Simulation summary

formula; symmetry; case; method; remark; result
L12 MnNi3; Pm-3m; -; MEAM (force field); -; lowest zone-center optical phonon frequency (negative if imaginary) 212.7 cm⁻¹
monoclinic MgPb2I6; C2/m; -; GLLB-SC; -; harmonic average of the effective mass of holes over crystal directions 0.746 mₑ
orthorhombic RuPtCuAl3; Amm2; -; r2SCAN+SOC; -; average volume per atom 14 Å3/atom
trigonal NiCu2; P-3m1; uniaxially strained by +2.25% along [11-20]; LDA; without LO-TO splitting; ω_max(Γ) 274 cm⁻¹